Simulation summary

Formula  Space group  Case  Method  Remark  Result
Ta3SiN  Cmcm  (130) surface plane, Si-terminated, with Ta beneath  r²SCAN  -  tensile surface stress averaged over directions 3.5 N/m
La2O2Te  I4/mmm  F replacing Te  HSE06  -  transition level above valence band (+1/0) 2.40 eV; transition level below conduction band (+1/0) 0.37 eV
PtSnO4  I4_1md  (110) surface plane, terminated by 2 O, with PtSn beneath, from the bulk band edges  HSE06  -  ionization energy 8.05 eV
3C-SiC  -  W replacing C  HSE06  -  zero phonon line (hole capture at charge +1) 1.36 eV; relaxation energy (hole capture at charge +1) 0.35 eV; mean phonon energy (hole capture at charge +1) 65 meV; classical barrier to nonradiative capture (hole capture at charge +1) 0.74 eV; emission peak if radiative (hole capture at charge +1) 1.01 eV; emission width at 300 K (hole capture at charge +1) 0.38 eV
Mn3RhSe6  R3  (0001) surface plane, Mn-terminated, with 3 Se and Mn beneath and, on the other side, Mn-terminated, with 3 Se and Rh beneath  r²SCAN  -  mean surface energy 0.20 J/m²; mean tensile surface stress averaged over directions 0.5 N/m
schafarzikite-type ZnSb2O4  -  Zn vacancy  HSE06  further charges may be stable  transition level above valence band (+2/-2) 0.98 eV; transition level below conduction band (+2/-2) 2.64 eV
Cu5Si  P-62m  (10-10) surface plane, terminated by half a plane of CuSi, with 2 Cu beneath  r²SCAN  -  outer atoms move out from slab middle (Cu) -0.10 Å; outer atoms move out from slab middle (Si) -0.24 Å
Li4WO5  P-1  F replacing O, Wyckoff 2i, x = 0.28, y = 0.01, z = 0.25, growth conditions giving the defect its lowest formation energy  r²SCAN with HSE06 band edges  further charges may be stable  formation energy with Fermi level in mid gap -0.65 eV
quartz (SiO2)  P3_221  B–Ga complex (B_Si–Ga_Si)  r²SCAN  -  binding energy (positive if they attract) (B_Si(0) + Ga_Si(-1) → B_Si–Ga_Si(-1)) 0.68 eV; binding energy (positive if they attract) (B_Si(-1) + Ga_Si(-1) → B_Si–Ga_Si(-2)) -0.98 eV
Sc2FeSi2  C2/m  (20-1) surface, ending in Sc over ScSi  r²SCAN  -  moment within spheres of topmost atoms (Fe) 1.94 μB
orthorhombic Ni2Ge  -  dilute P dopant  r²SCAN  it replaces Ge  heat of solution at saturation 0.61 eV; change of volume -2.0 Å³ per solute atom
Lu2Ti4O11  C2/c  N on O's site, site 4e at 0 0.68 0.25  r²SCAN with HSE06 band edges  further charges may be stable  unpaired electrons (charge +3) 2; unpaired electrons (charge +2) 1; unpaired electrons (charge -1) 0.00
Cs3Al2Sb3  P21/m  Al on Sb's site, site 2e at 0.32 0.25 0.46, in the growth that favours it most  r²SCAN+rVV10 with HSE06 band edges  -  formation energy with Fermi level at valence band top (charge +2) 0.61 eV; formation energy with Fermi level at valence band top (charge +1) 0.85 eV; formation energy with Fermi level at valence band top (charge 0) 1.31 eV; formation energy with Fermi level at valence band top (charge -1) 2.25 eV; formation energy with Fermi level at valence band top (charge -2) 3.52 eV
tetragonal ErPO4  -  native O interstitial  r²SCAN with HSE06 band edges  4f levels left out  transition level above valence band (+1/0) 1.07 eV; transition level below conduction band (+1/0) 7.01 eV; transition level above valence band (0/-1) 3.73 eV; transition level below conduction band (0/-1) 4.35 eV; transition level above valence band (-1/-2) 4.41 eV; transition level below conduction band (-1/-2) 3.68 eV
sulvanite Cu3NbS4  -  P replacing S, in the growth limit that most favours this defect  r²SCAN with HSE06 band edges  further charges may be stable  formation energy with Fermi level at valence band top (charge +1) 1.53 eV; formation energy with Fermi level at valence band top (charge -1) 2.46 eV
wurtzite ZnTe  P63mc  self-trapped electron  r²SCAN+rVV10  no self-trapped carrier was found  trapping energy 0.00 eV